Computed values

[the study of a defect in HSE06 (on r2SCAN's structures)] w-BAs, interstitial hydrogen atom (Hᵢ): donor level below the CBM (HSE06) = 1.41 eV, acceptor transition level of the defect above the valence band maximum (HSE06) = 0.61 eV, depth of the deepest CTL from the closest band edge (HSE06 hybrid functional) = 0.61 eV
[the study of a defect in HSE06 (on r2SCAN+rVV10's structures)] SrSn3S4 in Cm, interstitial H: donor level below the CBM (HSE06) = 0.68 eV, acceptor transition level of the defect above the valence band maximum (HSE06) = 1.03 eV, depth of the deepest CTL from the closest band edge (HSE06 hybrid functional) = 0.68 eV
[the study of a defect in HSE06 (on r2SCAN's structures)] ZnIr₂Se₄ in Fd3̄m, interstitial hydrogen atom (Hᵢ): donor level below the CBM (HSE06) = 0.83 eV, acceptor transition level of the defect above the valence band maximum (HSE06) = 0.82 eV, depth of the deepest CTL from the closest band edge (HSE06 hybrid functional) = 0.82 eV
[hybrid DFT (HSE06)] NaAlS2 in P63mc, P on S's site: donor level below the CBM (HSE06) = 1.55 eV
[the study of a defect in HSE06 (on r2SCAN+rVV10's structures)] Li₂ThTe₃ in R3̄, interstitial hydrogen atom (Hᵢ): donor level below the CBM (HSE06) = 1.13 eV, acceptor transition level of the defect above the valence band maximum (HSE06) = 0.83 eV, depth of the deepest CTL from the closest band edge (HSE06 hybrid functional) = 0.83 eV
[a hydrogen-like model (on r2SCAN+rVV10's band mass)] KLuSnO₄ in Pnma, interstitial hydrogen atom (Hᵢ) (remark: a hydrogen-like estimate): donor level below the CBM (HSE06) = 0.05 eV, depth of the deepest CTL from the closest band edge (HSE06 hybrid functional) = 0.05 eV
[the study of a defect in HSE06 (on r2SCAN+rVV10's structures)] CsKS3 in Cmc21, interstitial H: donor level below the CBM (HSE06) = 1.87 eV, acceptor transition level of the defect above the valence band maximum (HSE06) = 1.47 eV, depth of the deepest CTL from the closest band edge (HSE06 hybrid functional) = 1.03 eV
[the study of a defect in HSE06 (on r2SCAN+rVV10's structures)] AgCu2I3 in Imm2, interstitial H: donor level below the CBM (HSE06) = 2.01 eV, acceptor transition level of the defect above the valence band maximum (HSE06) = 0.88 eV, depth of the deepest CTL from the closest band edge (HSE06 hybrid functional) = 0.88 eV
[the study of a defect in HSE06 (on r2SCAN+rVV10's structures)] Li4CuCl5 in I4/m, interstitial H: donor level below the CBM (HSE06) = 3.05 eV, acceptor transition level of the defect above the valence band maximum (HSE06) = 1.21 eV, depth of the deepest CTL from the closest band edge (HSE06 hybrid functional) = 1.21 eV
[the study of a defect in HSE06 (on r2SCAN+rVV10's structures)] RbI3 in Pnma, interstitial H: donor level below the CBM (HSE06) = 1.32 eV, acceptor transition level of the defect above the valence band maximum (HSE06) = 1.48 eV, depth of the deepest CTL from the closest band edge (HSE06 hybrid functional) = 1.26 eV